Task: estimate the r2SCAN with semicore states result for an In atom (bonded to 5 O at 2.07 to 2.34 Å) in amorphous InGaZnO4 (cooled at 3 K/ps) (defect-free, quenched sample 4) (remark: such values missed their lab check, which had only other elements; a learned potential made the glass).
Answer: nuclear quadrupole interaction constant C_Q(¹¹⁵In) 271 MHz